Formula	Symmetry	System	Theory	Remark	Result
CaTi<sub>2</sub>SnO<sub>6</sub>	P4/mmm	-	DFT-PBEsol	doubtful	average electron effective mass 0.59 mₑ
Ni<sub>6</sub>AuHg	P-6m2	-	DFT-PBEsol	-	unit-cell parameter a 5.200 angstrom; unit-cell parameter c 4.216 angstrom; crystallographic density D<sub>x</sub> 12.61 g/cm3; mean nearest-neighbour distance 2.496 angstrom; shortest bond length from Ni to its first coordination sphere 2.431 angstrom; maximum first-shell Ni–neighbour separation r<sub>max</sub> 2.769 angstrom
rock-salt indium(III) antimonide	-	-	DFT-PBE	-	DOS within ~0.2 eV of E<sub>F</sub> 0.662 states/eV per atom; avg. Fermi velocity v<sub>F</sub> 9.652 10⁵ m/s
NiSi2	Fm-3m	at 4.5 GPa	GFN1-xTB (tight binding)	without LO-TO splitting	highest Γ-point phonon frequency 224 cm^-1
WVSeTe<sub>3</sub>	P3m1	cell parameters taken from WMoSeTe<sub>3</sub>	DFT-PBE	-	net spin moment 0.1 μB/atom
zinc metasilicate	C2/m	uniaxial strain ε = +2% along [010]	DFT-PBE	without LO-TO splitting	highest Γ-point phonon frequency 878 cm^-1
TiNbAl<sub>6</sub>	Cmmm	-	DFT (r2SCAN)	-	crystallographic density D<sub>x</sub> 4.006 g/cm3; mean nearest-neighbour distance 2.698 angstrom; unit-cell parameter a 5.409 angstrom; b 8.579 angstrom; unit-cell parameter c 5.407 angstrom; average nearest-neighbor distance at the 12-coordinate Nb site 2.819 angstrom
Ca<sub>2</sub>Sc<sub>2</sub>CAs<sub>2</sub>	P-6m2	uniaxial strain ε = +3.6% along [0001]	DFT-PBE	-	total energy per atom referenced to zero strain 8.228 meV per atom; uniaxial stress (tension positive) 3.116 GPa
IrRh<sub>2</sub>Sn	I4/mmm	uniaxial strain ε = +1.2% along [001]	DFT (r2SCAN)	-	unit-cell parameter a 3.970 angstrom; unit-cell parameter c 7.787 angstrom; crystallographic density D<sub>x</sub> 13.98 g/cm3; mean nearest-neighbour distance 2.780 angstrom; shortest bond length from Rh to its first coordination sphere 2.780 angstrom; maximum first-shell Rh–neighbour separation r<sub>max</sub> 2.808 angstrom
YIn<sub>2</sub>N<sub>3</sub>	P-3m1	-	DFT-PBEsol	doubtful	hole conductivity effective mass (directional harmonic mean) 0.670 mₑ
AuAg<sub>3</sub>	Cmmm	+3% strain along the [001] axis, no transverse cell relaxation	DFT-PBE	doubtful	avg. Fermi velocity v<sub>F</sub> 11.07 10⁵ m/s; total energy per atom referenced to zero strain 7.773 meV per atom
W<sub>2</sub>Co<sub>2</sub>CS	Pmn2<sub>1</sub>	-	DFT-PBE	-	maximum first-shell Co–neighbour separation r<sub>max</sub> 2.083 angstrom
Li<sub>2</sub>NbBiSe<sub>6</sub>	R-3	-	DFT-PBE	doubtful: it relaxed to a cell whose proportions differ from the given one's by over 8%	volume per atom 25 Å^3/atom
MnFeB<sub>2</sub>	P2<sub>1</sub>/m	-	LAK	doubtful: it includes the strain energy of another functional's geometry	heat of formation -0.2 eV/atom
GeSi<sub>3</sub>C<sub>3</sub>Sn	P3m1	-	PBEsol+D3	-	DOS within ~0.2 eV of E<sub>F</sub> 0.156 states/eV per atom
EuSiSb<sub>2</sub>	P3m1	-	MACE-MPA-0 (machine-learned potential)	-	VRH shear modulus G 4.19 GPa; polycrystalline Young's modulus (Hill) 11.99 GPa; elastic constant C<sub>11</sub> 30.37 GPa; elastic constant C<sub>12</sub> 19.28 GPa; elastic constant C<sub>13</sub> 30.22 GPa; elastic constant C<sub>33</sub> 87.72 GPa
GeMo<sub>3</sub>C<sub>3</sub>Sn	P3m1	-	rVV10	-	DOS within ~0.2 eV of E<sub>F</sub> 0.454 states/eV per atom
ZrCrN<sub>2</sub>	P-6m2	-	MACE-MPA-0 (machine-learned potential)	-	volume per atom 10 Å^3/atom
rock-salt titanium mononitride	Fm-3m	-	DFT (r2SCAN)	-	DOS within ~0.2 eV of E<sub>F</sub> 0.414 states/eV per atom; avg. Fermi velocity v<sub>F</sub> 7.199 10⁵ m/s
MgHgBi	F-43m	-	PBEsol+SOC	-	calculated electronic band gap 0.0 eV
stishovite (silicon dioxide)	P4<sub>2</sub>/mnm	-	DFT-PBEsol	-	total-energy difference E − E_P41212 68.51 meV per atom
InAl<sub>3</sub>N<sub>4</sub>	P3m1	-	DFT-PBE	-	calculated electronic band gap 1.3 eV
TaNb<sub>3</sub>N<sub>4</sub>	Pmm2	-	DFT-PBEsol	-	volume per atom 11 Å^3/atom
Li<sub>3</sub>Ni<sub>3</sub>TeO<sub>8</sub>	R-3m	ε<sub>biax</sub> = -1.6% in the (0001) plane	SevenNet-0 (machine-learned potential)	-	total energy per atom referenced to zero strain 3.617 meV per atom; mean biaxial stress (tension positive) -3.651 GPa